DFT results

## rhombohedral BaBiO3 [R-3, no. 148], -0.8% [0001] uniaxial strain
r2SCAN+D3(BJ) results
elastic strain energy: 0.434 meV per atom
uniaxial stress (tension positive): -1.066 GPa

## tetragonal CdMg4S4Se [I-4m2, no. 119], -3% biaxial strain parallel to (110)
DFT-r2SCAN results
elastic strain energy: 7.681 meV per atom
direction-averaged in-plane stress σ_ip (positive for tension): -1.783 GPa

## rhombohedral InGa4P5 [R3m, no. 160], -2% [0001] uniaxial strain
SG4 results
elastic strain energy: 4.048 meV per atom
uniaxial stress (tension positive): -2.980 GPa

## monoclinic Si [C2/m, no. 12], +1% [100] uniaxial strain
SCC-DFTB (tight binding) results
elastic strain energy: 0.873 meV per atom
uniaxial stress (tension positive): 1.327 GPa

## cubic Ca6ZrSe8 [Fm-3m, no. 225], -2.25% biaxial strain parallel to (001)
DFT-r2SCAN results
elastic strain energy: 10.47 meV per atom
direction-averaged in-plane stress σ_ip (positive for tension): -2.892 GPa

## SC16 GaAs, uniaxially strained by +3% along [001], zero transverse strain
SevenNet-l3i5 (machine-learned potential) results
elastic strain energy: 5.626 meV per atom
uniaxial stress (tension positive): 2.692 GPa

## monoclinic V2Au [C2/m, no. 12], -2.4% [001] uniaxial strain
PET-OMat-S (machine-learned potential) results
elastic strain energy: 2.250 meV per atom
uniaxial stress (tension positive): -2.080 GPa

## monoclinic PbTiO3 [P21/m, no. 11], -3% biaxial strain parallel to (100)
r2SCAN-L results
elastic strain energy: 7.692 meV per atom
direction-averaged in-plane stress σ_ip (positive for tension): -2.216 GPa